First-principles data

WFe3 (Pm-3m), (111) surface, 6.2 Å film; DFT (PBEsol); magnetic moment per atom 0.8 Bohr magnetons per atom
Al2Si2O7 (C2/m); hybrid DFT (HSE06); calculated direct band gap 7.353 eV